First-principles data

Formula  Space group  Functional  Separation of the two highest valence bands in the VBM spin channel [eV]
orthorhombic Ba2MnP2  Ibam  r2SCAN+rVV10  0.00